## Sr3Ag2Zn4Ga6 (I4/mmm)
PBEsol results
energy of formation: -0.36 eV/atom

## Li2YBiI6 (P21/m)
r2SCAN results
energy of formation: -1.23 eV/atom

## KCo4O8 (P63/mmc)
r2SCAN results
energy of formation: -1.30 eV/atom

## Ti6BeGe2 (P-62m)
r2SCAN results
energy of formation: -0.48 eV/atom

## ZnIn2SiP4 (I-42m)
r2SCAN+rVV10 results
energy of formation: -0.34 eV/atom

## YFeCo4 (P-6m2)
r2SCAN results
energy of formation: -0.12 eV/atom

## Mn2TaO6 (Cmmm)
r2SCAN+U results
energy of formation: -2.39 eV/atom

## CuCrF6 (R-3)
r2SCAN results
energy of formation: -2.42 eV/atom

## Sr2FeTeO6 (P21/c)
r2SCAN+U results
energy of formation: -2.29 eV/atom

## Te4Se5 (P1)
r2SCAN+rVV10 results
energy of formation: -0.01 eV/atom

## KLiBeO2 (Pbcm)
r2SCAN+rVV10 results
energy of formation: -2.19 eV/atom

## RaPbSe2 (R-3m)
r2SCANh results
energy of formation: -1.45 eV/atom

## Rb2GeF6 (P-3m1)
r2SCAN+rVV10 results
energy of formation: -3.06 eV/atom

## Sr4Ag2C6Se5 (P-1)
r2SCAN+rVV10 results
energy of formation: -1.09 eV/atom

## Ba2PdH4 (Pnma)
r2SCANh results
energy of formation: -0.67 eV/atom

## B20 CoGe
r2SCAN results
energy of formation: -0.02 eV/atom